First-principles data

According to DFT-PBEsol, Hg4MgSeTe4 [Imm2, no. 44] has a lowest q = 0 optical phonon frequency ν_opt (minus sign if imaginary) of 17.15 1/cm. According to DFT (r2SCAN), Pt5W [R32, no. 155] has a lowest q = 0 optical phonon frequency ν_opt (minus sign if imaginary) of 67.90 1/cm. According to DFT-PBEsol, Ag5BiPd6 [Cmmm, no. 65] has a lowest q = 0 optical phonon frequency ν_opt (minus sign if imaginary) of 73.16 1/cm. According to MACE-MPA-0 (machine-learned potential), Ca2Hf3O8 [C2/m, no. 12] has a lowest q = 0 optical phonon frequency ν_opt (minus sign if imaginary) of 90.32 1/cm. According to PET-OMat-S (machine-learned potential), AsHRb2Zn [P21/m, no. 11] has a lowest q = 0 optical phonon frequency ν_opt (minus sign if imaginary) of 41.82 1/cm. At the DFT-PBEsol level, AgCr2S4 [C2/m, no. 12] shows a lowest q = 0 optical phonon frequency ν_opt (minus sign if imaginary) of 61.78 1/cm. At the PET-MAD-S 1.6 (machine-learned potential) level, Pb4Se5Sn [C2/m, no. 12] shows a lowest q = 0 optical phonon frequency ν_opt (minus sign if imaginary) of 28.87 1/cm. According to PET-OMAD-S (machine-learned potential), AgAlZr [Cmcm, no. 63] has a lowest q = 0 optical phonon frequency ν_opt (minus sign if imaginary) of 80.01 1/cm. At the DFT-PBEsol level, HfTi5Ga6 [Immm] shows a lowest q = 0 optical phonon frequency ν_opt (minus sign if imaginary) of 77.62 1/cm. According to PET-OMAD-S (machine-learned potential), HgPb2S5Sn2 [Cm, no. 8] has a lowest q = 0 optical phonon frequency ν_opt (minus sign if imaginary) of 21.67 1/cm. According to DFT (r2SCAN), yttrium disulfide (YS2) [P21/c, no. 14] has a lowest q = 0 optical phonon frequency ν_opt (minus sign if imaginary) of 83.67 1/cm. According to PET-OMat-S+D3(BJ) (machine-learned potential), Cl4HNa5 [R-3m, no. 166] has a lowest q = 0 optical phonon frequency ν_opt (minus sign if imaginary) of 55.46 1/cm. At the PET-MAD-S 1.6 (machine-learned potential) level, Cd3MgSTe3 [P3m1, no. 156] shows a lowest q = 0 optical phonon frequency ν_opt (minus sign if imaginary) of 23.85 1/cm. According to MACE-MPA-0 (machine-learned potential), CaIn2Pd [Cmcm, no. 63] has a lowest q = 0 optical phonon frequency ν_opt (minus sign if imaginary) of 63.04 1/cm. At the MACE-MPA-0 (machine-learned potential) level, Mn2O8Sn3 [C2/m, no. 12] shows a lowest q = 0 optical phonon frequency ν_opt (minus sign if imaginary) of 104.2 1/cm. At the rVV10 level, GaNi3Te2 [P63/mmc, no. 194] shows a lowest q = 0 optical phonon frequency ν_opt (minus sign if imaginary) of 20.36 1/cm. At the DFT-PBEsol level, Cu2P [P4/nmm, no. 129] shows a lowest q = 0 optical phonon frequency ν_opt (minus sign if imaginary) of 48.73 1/cm. According to DFT-PBEsol, FeIn2Se4 [I-42m] has a lowest q = 0 optical phonon frequency ν_opt (minus sign if imaginary) of 56.10 1/cm. According to DFT-PBEsol, NiPd2Sb6 [P-31m, no. 162] has a lowest q = 0 optical phonon frequency ν_opt (minus sign if imaginary) of 59.98 1/cm. According to DFT-PBEsol, AsFeMn2 [F-43m, no. 216] has a lowest q = 0 optical phonon frequency ν_opt (minus sign if imaginary) of 220.1 1/cm. At the PET-MAD-S 1.6 (machine-learned potential) level, Si6VW2 [I4/mmm, no. 139] shows a lowest q = 0 optical phonon frequency ν_opt (minus sign if imaginary) of 117.7 1/cm. According to EAM (force field), CoFeTa4 [I422, no. 97] has a lowest q = 0 optical phonon frequency ν_opt (minus sign if imaginary) of 71.09 1/cm. According to DFT-PBEsol, O4RuTa [I41md, no. 109] (remark: doubtful) has a lowest q = 0 optical phonon frequency ν_opt (minus sign if imaginary) of 129.0 1/cm. At the SevenNet-l3i5 (machine-learned potential) level, AuNbPt [Cmcm, no. 63] shows a lowest q = 0 optical phonon frequency ν_opt (minus sign if imaginary) of 48.72 1/cm.